DFT results

## orthorhombic magnesium silicon arsenide (Pna2₁)
rMS-RPBEl results
harmonic average of the effective mass of holes over crystal directions: 0.336 mₑ